DFT results

When monoclinic Zr₄AsS₅ (C2/m) is calculated with DFT (PBEsol), the average DOS within approximately ±0.4 eV of the Fermi level is 0.407 states/eV per atom. We ran r2SCAN meta-GGA on neutral Va_{Ti} in tetragonal Ti₂Ta₅ (I4/mmm) (35-atom supercell) and found that its average DOS within approximately ±0.4 eV of the Fermi level is 1.190 states/eV per atom. When a neutral Si vacancy in NiSi2 (Fm-3m) (24-atom cell) is calculated with DFT (PBEsol), the average DOS within approximately ±0.4 eV of the Fermi level is 0.276 states/eV per atom. We ran HSE06 hybrid DFT on a neutral Mg-on-Zn antisite in SrMg8Zn4 (C2/m) (26-atom cell) (remark: doubtful) and found that its average DOS within approximately ±0.4 eV of the Fermi level is 0.328 states/eV per atom. When neutral Cᵢ in trigonal Zr₂N (P-3m1) (27-atom supercell) is calculated with HSE06 hybrid DFT, the average DOS within approximately ±0.4 eV of the Fermi level is 0.500 states/eV per atom. When neutral Va_{Si} (site 6 of 13) in monoclinic Ge₂Si₁₃C (Cm) (32-atom supercell) is calculated with r2SCAN meta-GGA, the average DOS within approximately ±0.4 eV of the Fermi level is 0.159 states/eV per atom. We ran DFT (PBEsol) on Ti substituting for V (9-fold site) in V3Al (P4/mmm) (1 in 24) and found that its average DOS within approximately ±0.4 eV of the Fermi level is 0.855 states/eV per atom. When trigonal Mg₃Y₃IrPt₂ (P31m) is calculated with r2SCAN+rVV10, the average DOS within approximately ±0.4 eV of the Fermi level is 0.636 states/eV per atom.